{"compound": "gaseous PdCpH⁺", "system": "doublet, rearranged, cation of: (cyclopentadienyl)hydridopalladium", "method": "ωB97X-D3(BJ)", "Pd partial atomic charge (Hirshfeld) [e]": 0.69, "Hirshfeld atomic spin population of palladium": 0.65}
{"compound": "gaseous PdF(hfac)⁻", "system": "doublet, anion of: fluoro(hexafluoroacetylacetonato)palladium", "method": "ωB97X-D3(BJ)", "Pd partial atomic charge (Hirshfeld) [e]": 0.40, "Hirshfeld partial charge on the terminal fluorine bound to the central palladium [e]": -0.60, "Hirshfeld charge of the hexafluoroacetylacetonato ligand [e]": -0.80, "Hirshfeld atomic spin population of palladium": 0.88, "net Hirshfeld spin population at the lone F ligand of the central Pd": 0.05, "Hirshfeld spin population on the CF3C(O)CHC(O)CF3 ligand": 0.07}